Calculated properties

crystal & space group & method & net magnetic moment μ [μB per atom] \\
\hline
BiCO3F & Fdd2, No. 43 & HSE06 & 0.00 \\